Calculated properties

## CsCrBr$_3$ (space group C2/m)
r2SCAN meta-GGA results
calculated band gap: 0.37 eV